Simulation summary

HfO₆Rb₂Sb₂ (C2/m, monoclinic); r²SCAN+rVV10; 4p orbital population per Rb atom (occupied states) 5.9; occupied Rb 4p band center relative to the valence band maximum -9.35 eV; 5d orbital population per Hf atom (occupied states) 1.8; occupied Hf 5d band center relative to the valence band maximum -3.26 eV; 5s orbital population per Sb atom (occupied states) 1.3; occupied Sb 5s band center relative to the valence band maximum -6.27 eV
GeNi₅Sc₆ (Cmmm, orthorhombic); r2SCAN; 3d orbital population per Sc atom (occupied states) 1.9; barycentre of the filled part of the Sc 3d band referenced to the Fermi energy -2.16 eV; 3d orbital population per Ni atom (occupied states) 8.9; barycentre of the filled part of the Ni 3d band referenced to the Fermi energy -1.99 eV; 4s orbital population per Ge atom (occupied states) 1.4; barycentre of the filled part of the Ge 4s band referenced to the Fermi energy -9.08 eV
NiH₂P₂O₆·6H₂O (P2₁/c, monoclinic); r²SCAN+U+rVV10; 3d orbital population per Ni atom (occupied states) 8.2; occupied Ni 3d band center relative to the valence band maximum -1.67 eV; 1s orbital population per H atom (occupied states) 0.4; occupied H 1s band center relative to the valence band maximum -7.07 eV; 3p orbital population per P atom (occupied states) 1.5; occupied P 3p band center relative to the valence band maximum -5.47 eV
Sr2Cr2OSe2F2 (I4/mmm); r2SCAN; 2p orbital population per F atom (occupied states) 5.8; occupied F 2p band center relative to the valence band maximum -6.50 eV
LaSbSe (P4/nmm, tetragonal); r²SCAN+rVV10; 5d orbital population per La atom (occupied states) 1.9; 4f orbital population per La atom (occupied states) 0.2; barycentre of the filled part of the La 4f band referenced to the Fermi energy -1.74 eV; 5s orbital population per Sb atom (occupied states) 1.6; barycentre of the filled part of the Sb 5s band referenced to the Fermi energy -9.04 eV; 5p orbital population per Sb atom (occupied states) 3.3
Pb2MgCl6 (P42/mnm); r²SCAN+rVV10; 6s orbital population per Pb atom (occupied states) 2.0; occupied Pb 6s band center relative to the valence band maximum -5.91 eV; 6p orbital population per Pb atom (occupied states) 1.2; 3p orbital population per Cl atom (occupied states) 5.6; occupied Cl 3p band center relative to the valence band maximum -1.94 eV
Sr2Cu6P5 (I4/mmm); r2SCAN; 3d orbital population per Cu atom (occupied states) 9.7; barycentre of the filled part of the Cu 3d band referenced to the Fermi energy -3.44 eV; 3p orbital population per P atom (occupied states) 4.2; barycentre of the filled part of the P 3p band referenced to the Fermi energy -4.31 eV
C10H9Cl2HgN3 (P-1); r²SCAN+rVV10; 5d orbital population per Hg atom (occupied states) 10; occupied Hg 5d band center relative to the valence band maximum -5.83 eV; 2p orbital population per C atom (occupied states) 2.7; occupied C 2p band center relative to the valence band maximum -5.32 eV; 2p orbital population per N atom (occupied states) 3.6; occupied N 2p band center relative to the valence band maximum -5.29 eV
Pd₂RhSb (P4/mmm, tetragonal); r2SCAN; 4d orbital population per Pd atom (occupied states) 9.3; barycentre of the filled part of the Pd 4d band referenced to the Fermi energy -3.15 eV; 4d orbital population per Rh atom (occupied states) 8.5; barycentre of the filled part of the Rh 4d band referenced to the Fermi energy -2.35 eV; 5s orbital population per Sb atom (occupied states) 1.6; barycentre of the filled part of the Sb 5s band referenced to the Fermi energy -10.27 eV
CrKO₈W₂ (P3̄m1, trigonal); r²SCAN+U; 3p orbital population per K atom (occupied states) 6.0; occupied K 3p band center relative to the valence band maximum -11.60 eV; 3d orbital population per Cr atom (occupied states) 4.0; occupied Cr 3d band center relative to the valence band maximum -2.23 eV; 5d orbital population per W atom (occupied states) 3.1; occupied W 5d band center relative to the valence band maximum -4.29 eV
CdGa₄MnS₈ (P4̄, tetragonal); r2SCAN; 4p orbital population per Ga atom (occupied states) 1.7; 3p orbital population per S atom (occupied states) 4.7; occupied S 3p band center relative to the valence band maximum -2.36 eV
PbRb₂Te₄U (P2/m, monoclinic); r²SCAN+rVV10; 4p orbital population per Rb atom (occupied states) 6.0; occupied Rb 4p band center relative to the valence band maximum -11.44 eV; 6s orbital population per Pb atom (occupied states) 2.0; occupied Pb 6s band center relative to the valence band maximum -7.31 eV; 6p orbital population per Pb atom (occupied states) 1.8; 6d orbital population per U atom (occupied states) 2.4